Simulation summary

compound & symmetry & system & functional & remark & E_vac − E_VBM [eV] \\
\hline
thortveitite-type calcium pyroarsenate & C2/m & (110) slab & DFT (r2SCAN) & - & 6.97 \\
Ca₂P₃Zn₂ & C2/m & (101̄) slab & DFT (r2SCAN) & - & 3.57 \\
AuInSe₂ & I4̄2m & (001) slab & DFT (r2SCAN) & - & 6.29 \\
HoO₇P₂Rb & P2₁/c & (001) slab & r2SCAN+rVV10 & 4f levels left out & 6.71 \\
Ag₂HgSe₂SiTe₂ & C2 & (100) slab & r2SCAN+rVV10 & - & 4.99 \\
hexagonal potassium bismuthide & P6₃/mmc & (0001) slab & r2SCAN+rVV10 & - & 2.45 \\
O3-NaO₂Rh & R3̄m & (101̄4) slab & DFT (r2SCAN) & - & 3.74 \\
RbSr2Nb3O10 & P4/mmm & (001) surface & DFT (r2SCAN) & - & 4.88 \\